| crystal | space group | case | method | density of states within about 0.2 eV of the Fermi energy [states/eV per atom] | strain energy per atom [meV/atom] | uniaxial stress σ (positive in tension) [GPa] |
|---|---|---|---|---|---|---|
| CoGeNiSi | P21, No. 4 | +2.4% uniaxial deformation along [010] | DFT-LDA | 0.444 | 3.622 | 4.026 |